First-principles data

CuAu-I ordered In₀.₅Ga₀.₅As (space group P-4m2, tetragonal), indium on the arsenic site (In(As)), In and Ga in alternate (001) planes (the real alloy is mostly random), charge +2 / DFT-r2SCAN (remark: the ground state's spin is unsure) / Bader effective charge of an individual In atom at a distance of 0.0 Å from the defect center 0.14 e / Bader effective charge of an individual Ga atom at a distance of 2.6 Å from the defect center 0.44 e / Bader effective charge of an individual Ga atom at a distance of 2.7 Å from the defect center 0.46 e / mean Bader charge on 2 In atoms at 3.0 Å from the defect centre 0.57 e / mean Bader charge on 2 As atoms at 3.8 Å from the defect centre -0.67 e / mean Bader charge on 2 As atoms at 3.9 Å from the defect centre -0.68 e
aqueous [WO3(C6H5O)(OH)]²⁻, distorted trigonal bipyramidal, singlet, ligand bound by 1 phenolic O; ligand, in any protonation state: phenolate / B3LYP-D4/C-PCM with no outer waters / d(W–O_phenolic) 2.190 Å / shortest W=O bond length 1.778 Å / maximum W=O distance 1.784 Å / bond distance between tungsten and the hydroxyl oxygen 2.000 Å